Calculated properties

When CaEuO2 (space group R-3m) is calculated with r²SCAN+rVV10 (remark: the magnetic order is undecided), the net moment is 0.00 μB/atom.